When the Ge–W pair (neutral atoms, isolated) (μ < 0 if W is δ−, lowest-energy electronic solution found) is calculated with scalar-relativistic r2SCAN, the dipole at 1.4 Å internuclear separation is 0.10 D, the dipole at 1.5 Å internuclear separation is 0.60 D, the dipole at 1.6 Å internuclear separation is 1.00 D, the dipole at 1.8 Å internuclear separation is 1.59 D, the dipole at 2 Å internuclear separation is 2.00 D and the dipole at 2.2 Å internuclear separation is 2.29 D.
When the Ga–Rb pair (neutral atoms, isolated) (μ < 0 if Rb is δ−, lowest-energy electronic solution found) is calculated with scalar-relativistic r2SCAN, the dipole at 0.25 Å internuclear separation is -0.84 D, the dipole at 0.3 Å internuclear separation is 6.39 D, the dipole at 0.35 Å internuclear separation is 5.86 D, the dipole at 0.4 Å internuclear separation is 4.05 D, the dipole at 0.45 Å internuclear separation is 1.82 D and the dipole at 0.5 Å internuclear separation is 1.23 D.
When gaseous GaCl2Br (name: bromodichlorogallium) is calculated with ωB97M-V without VV10//ωB97X-D3(BJ), the dipole moment μ is 0.36 D.
We ran ωB97M-V without VV10//ωB97X-D3(BJ) on gaseous Hf(MeCp)Me (name: methyl(methylcyclopentadienyl)hafnium) (remark: spin-contaminated) and found that its dipole moment μ is 2.09 D.
We ran scalar-relativistic r2SCAN on the In–Ir pair (neutral atoms, isolated) (μ < 0 if Ir is δ−, lowest-energy electronic solution found) and found that its dipole at 1.5 Å internuclear separation is -0.19 D, its dipole at 1.6 Å internuclear separation is -0.87 D, its dipole at 1.8 Å internuclear separation is -0.86 D, its dipole at 2 Å internuclear separation is -0.95 D, its dipole at 2.2 Å internuclear separation is -0.39 D and its dipole at 2.4 Å internuclear separation is -0.17 D.
When the K–Sr pair (neutral atoms, isolated) (μ < 0 if Sr is δ−, lowest-energy electronic solution found) is calculated with scalar-relativistic r2SCAN, the dipole at 0.25 Å internuclear separation is 3.15 D, the dipole at 0.3 Å internuclear separation is 2.37 D, the dipole at 0.35 Å internuclear separation is 1.60 D, the dipole at 0.4 Å internuclear separation is 0.42 D, the dipole at 0.45 Å internuclear separation is 0.00 D and the dipole at 0.5 Å internuclear separation is 0.06 D.
We ran PBE0-D3(BJ) on gaseous MoF5(NiPr2) and found that its μ is 6.75 D, its energy of the highest occupied molecular orbital is -8.18 eV, its calculated HOMO–LUMO gap is 3.84 eV, its E_ZPE is 546.2 kJ mol⁻¹, its standard molar entropy at 298 K is 538 J/(mol K) and its wavenumber of the strongest IR-active mode in the harmonic approximation is 695 cm-1.
When gaseous TeMe(iBu) is calculated with PBE0-D3(BJ), the μ is 1.50 D, the energy of the highest occupied molecular orbital is -5.65 eV, the calculated HOMO–LUMO gap is 5.19 eV, the E_ZPE is 416.5 kJ mol⁻¹, the standard molar entropy at 298 K is 400 J/(mol K) and the wavenumber of the strongest IR-active mode in the harmonic approximation is 3121 cm-1.
When gaseous BH2Me (name: methylborane) is calculated with ωB97M-V without VV10//ωB97X-D3(BJ), the dipole moment μ is 0.66 D.
When gaseous InBr3(CO) (name: tribromo(carbonyl)indium) is calculated with ωB97M-V without VV10//ωB97X-D3(BJ), the dipole moment μ is 2.30 D.
We ran ωB97M-V without VV10//ωB97X-D3(BJ) on gaseous SiMe3(Me-amd) (name: (N,N'-dimethylacetamidinato)trimethylsilane) and found that its dipole moment μ is 2.25 D.
We ran ωB97M-V without VV10//ωB97X-D3(BJ) on gaseous AlMe(hfac) (name: (hexafluoroacetylacetonato)(methyl)aluminium) and found that its dipole moment μ is 4.20 D.
We ran PBE0-D3(BJ) on gaseous PtCl2(CO)2 and found that its molecular dipole moment is 4.72 D, its HOMO level is -8.23 eV, its calculated HOMO-LUMO gap is 5.35 eV, its ZPVE is 52.3 kJ mol⁻¹ and its standard molar entropy at 298 K is 390 J/(mol K).
When gaseous CuH is calculated with PBE0-D3(BJ), the μ is 2.61 D, the energy of the highest occupied molecular orbital is -6.66 eV, the calculated HOMO–LUMO gap is 4.70 eV, the E_ZPE is 11.7 kJ mol⁻¹, the standard molar entropy at 298 K is 196 J/(mol K) and the wavenumber of the strongest IR-active mode in the harmonic approximation is 1954 cm-1.
We ran ωB97M-V without VV10//ωB97X-D3(BJ) on gaseous LaH2(OH) (name: dihydrido(hydroxo)lanthanum) and found that its dipole moment μ is 4.60 D.
When the Mg–Cs pair (neutral atoms, isolated) (μ < 0 if Cs is δ−, lowest-energy electronic solution found) is calculated with scalar-relativistic r2SCAN, the dipole at 3 Å internuclear separation is 7.90 D, the dipole at 3.25 Å internuclear separation is 1.45 D, the dipole at 3.5 Å internuclear separation is 2.07 D and the dipole at 3.75 Å internuclear separation is 2.52 D.
When the B–K pair (neutral atoms, isolated) (μ < 0 if K is δ−, lowest-energy electronic solution found) is calculated with scalar-relativistic r2SCAN, the dipole at 0.07 Å internuclear separation is 2.66 D, the dipole at 0.1 Å internuclear separation is 2.64 D, the dipole at 0.125 Å internuclear separation is 2.15 D, the dipole at 0.15 Å internuclear separation is 1.99 D, the dipole at 0.2 Å internuclear separation is 1.74 D and the dipole at 0.25 Å internuclear separation is -5.08 D.
We ran ωB97M-V without VV10//ωB97X-D3(BJ) on gaseous LiH (name: lithium hydride) and found that its dipole moment μ is 5.76 D.
We ran scalar-relativistic r2SCAN on the Ge–Nb pair (neutral atoms, isolated) (μ < 0 if Nb is δ−, lowest-energy electronic solution found) and found that its dipole at 0.3 Å internuclear separation is -2.08 D, its dipole at 0.35 Å internuclear separation is -2.61 D, its dipole at 0.4 Å internuclear separation is 2.11 D, its dipole at 0.45 Å internuclear separation is -0.45 D, its dipole at 0.5 Å internuclear separation is 2.36 D and its dipole at 0.6 Å internuclear separation is 3.28 D.
We ran PBE0-D3(BJ) on gaseous Cr(thd)3 (thd: 2,2,6,6-tetramethyl-3,5-heptanedionato) and found that its μ is 0.10 D, its energy of the highest occupied molecular orbital is -6.20 eV, its calculated HOMO–LUMO gap is 4.67 eV, its E_ZPE is 2231.8 kJ mol⁻¹, its standard molar entropy at 298 K is 1098 J/(mol K) and its wavenumber of the strongest IR-active mode in the harmonic approximation is 1629 cm-1.
We ran scalar-relativistic r2SCAN on the F–Xe pair (neutral atoms, isolated) (μ < 0 if Xe is δ−, lowest-energy electronic solution found) and found that its dipole at 1.1 Å internuclear separation is -0.73 D, its dipole at 1.2 Å internuclear separation is -0.93 D, its dipole at 1.3 Å internuclear separation is -0.94 D, its dipole at 1.4 Å internuclear separation is -0.75 D, its dipole at 1.5 Å internuclear separation is -0.35 D and its dipole at 1.6 Å internuclear separation is 0.19 D.
When gaseous CClBrI (name: bromochloroiodomethyl radical) is calculated with ωB97M-V without VV10//ωB97X-D3(BJ), the dipole moment μ is 0.42 D.
We ran rev-vdW-DF2 on gaseous Ru(C11H18)(cod) (C11H18 has SMILES C=C(CC(C)=C([CH2-])C)[C-](C)C) (from the crystal with space group P21/c, 4 formula units per primitive cell) and found that its μ is 1.76 D and its average ruthenium–carbon bond length is 2.243 Å.
We ran scalar-relativistic r2SCAN on an isolated pair of neutral Kr and Ba atoms (lowest electronic state found, positive if the Ba end is positive) and found that its dipole at 2.4 Å internuclear separation is -1.08 D, its dipole at 2.6 Å internuclear separation is -1.65 D, its dipole at 2.8 Å internuclear separation is -2.08 D, its dipole at 3 Å internuclear separation is -2.33 D, its dipole at 3.25 Å internuclear separation is -2.39 D and its dipole at 3.5 Å internuclear separation is -2.21 D.
When gaseous BCl3(PMe3) (name: trichloro(trimethylphosphine)boron) is calculated with ωB97M-V without VV10//ωB97X-D3(BJ), the dipole moment μ is 7.25 D.
When gaseous Bi(NH2)3 (name: triamidobismuth) is calculated with ωB97M-V without VV10//ωB97X-D3(BJ), the dipole moment μ is 2.82 D.
We ran ωB97X-D3(BJ) on gaseous WBr5 and found that its μ is 1.19 D.
When gaseous Si(OMe)2(OtBu) (name: (tert-butoxo)dimethoxosilicon) is calculated with ωB97M-V without VV10//ωB97X-D3(BJ), the dipole moment μ is 0.55 D.
When an isolated pair of neutral Cr and Ir atoms (lowest electronic state found, positive if the Ir end is positive) is calculated with scalar-relativistic r2SCAN, the dipole at 1.3 Å internuclear separation is -0.16 D, the dipole at 1.4 Å internuclear separation is -0.29 D, the dipole at 1.5 Å internuclear separation is -0.44 D, the dipole at 1.6 Å internuclear separation is -0.69 D, the dipole at 1.8 Å internuclear separation is -1.66 D and the dipole at 2 Å internuclear separation is -2.87 D.
When gaseous WF6 is calculated with PBE0-D3(BJ), the μ is 0.00 D, the energy of the highest occupied molecular orbital is -12.77 eV, the calculated HOMO–LUMO gap is 8.29 eV, the E_ZPE is 38.1 kJ mol⁻¹, the standard molar entropy at 298 K is 353 J/(mol K) and the wavenumber of the strongest IR-active mode in the harmonic approximation is 716 cm-1.
When gaseous GaCl2(NHEt) is calculated with PBE0-D3(BJ), the μ is 2.86 D, the energy of the highest occupied molecular orbital is -7.39 eV, the calculated HOMO–LUMO gap is 6.20 eV, the E_ZPE is 224.1 kJ mol⁻¹, the standard molar entropy at 298 K is 404 J/(mol K) and the wavenumber of the strongest IR-active mode in the harmonic approximation is 1160 cm-1.
We ran ωB97M-V without VV10//ωB97X-D3(BJ) on gaseous GaCl2(OPh) (name: dichloro(phenoxo)gallium) and found that its dipole moment μ is 1.04 D.